First-principles data

HSE predicts that a Cl substitutional on O in wurtzite BeO (space group P6<sub>3</sub>mc) (charge state +1) has a Cl-Be bond length (3 nearest Be atoms) of 1.96 Å, a radial force constant k<sub>r</sub> between Cl and each of its 3 nearest Be neighbours of 6.5 eV/Å², a Cl–Be distance (4th nearest Be atom) of 2.02 Å and a Cl–Be stretching force constant for the 4th nearest Be atom of 3.9 eV/Å².